Within HSE06, Nb1 Pt1 Rh1 Ru1 (space group Pmmm) (remark: doubtful: it includes the strain energy of another functional's geometry) is found to have a formation energy per atom of -0.67 eV per atom.
Within LDA, As1 Cu2 Ga1 Se4 (space group I-42m) is found to have a formation energy per atom of -0.19 eV per atom.
Within r2SCAN-L, Br2 O2 Sr2 Zn1 (space group C2/m) is found to have a formation energy per atom of -2.37 eV per atom.
Within rVV10, ordered SbSeBr0.25Cl0.75 (space group Cm) is found to have a formation energy per atom of -0.61 eV per atom.
Be1 Cd1 Hg1 Te3 (space group Cm) was studied in LDA (remark: doubtful: it includes the strain energy of another functional's geometry), where its formation energy per atom equals -0.25 eV per atom.
Within rMS-RPBEl, Cu1 Fr1 S1 (space group Cmcm) is found to have a formation energy per atom of -0.70 eV per atom.
Within rMS-RPBEl, TaV2Ru (space group F-43m) is found to have a formation energy per atom of -0.28 eV per atom.
Within HSE06, As2 Ru3 (space group P-3m1) is found to have a formation energy per atom of -0.28 eV per atom.
Within HSE06, C2 Ta3 V1 (space group Pm) (remark: doubtful: it includes the strain energy of another functional's geometry) is found to have a formation energy per atom of -0.70 eV per atom.
Within rev-vdW-DF2, In1 Lu1 Sc1 Zn1 (space group I4/mmm) (remark: doubtful: it includes the strain energy of another functional's geometry) is found to have a formation energy per atom of -0.41 eV per atom.
Au2 Mg1 Ta1 (space group P4/mmm) was studied in mBEEF, where its formation energy per atom equals -0.38 eV per atom.
Ge2 Ru1 (space group Pnnm) was studied in r2SCAN, where its formation energy per atom equals -0.04 eV per atom.
Within PBEsol, Hf5 O6 Zr1 (space group P-6) is found to have a formation energy per atom of -2.69 eV per atom.
Within HSE06, Cd2 F6 Zn1 (space group P-3m1) is found to have a formation energy per atom of -2.20 eV per atom.
ordered Al0.25In0.75Sb (space group P-43m) was studied in PET-MAD-S 1.6+D3(BJ) (machine-learned potential), where its formation energy per atom equals -0.20 eV per atom.
Au1 Cs4 P2 Rb1 (space group R-3m) was studied in SCAN+rVV10, where its formation energy per atom equals -0.48 eV per atom.
Within MACE-MPA-0 (machine-learned potential), NbV2C2 (space group R-3m) is found to have a formation energy per atom of -0.51 eV per atom.
Ag1 Al1 B4 (space group Immm) was studied in r2SCAN, where its formation energy per atom equals 0.32 eV per atom.
Ag1 In1 Sn1 Ti1 (space group Pmmm) was studied in OFR2, where its formation energy per atom equals -0.11 eV per atom.
Ga1 In4 N2 Sb3 (space group R3m) was studied in optB88-vdW (remark: doubtful: it includes the strain energy of another functional's geometry), where its formation energy per atom equals 0.24 eV per atom.
Al4 Cu1 Ir2 Ru1 (space group P4mm) was studied in HSE06 (remark: doubtful: it includes the strain energy of another functional's geometry), where its formation energy per atom equals -0.90 eV per atom.
Cd7ZnSe8 (space group P3m1) was studied in r2SCAN, where its formation energy per atom equals -0.76 eV per atom.
ordered Cs0.25Rb0.25Li0.5Br (space group Amm2) was studied in rSCAN (remark: doubtful: it includes the strain energy of another functional's geometry), where its formation energy per atom equals -1.96 eV per atom.
ordered Cd0.5Hg0.25Zn0.25Te0.25Se0.5S0.25 (space group Pm) was studied in HSE06, where its formation energy per atom equals -0.62 eV per atom.